DFT results

Formula & Space group & Method & Cell volume per atom [Å³/atom] \\
\hline
ScGaO₃ & Pcca & DFT-PBEsol & 11.5 \\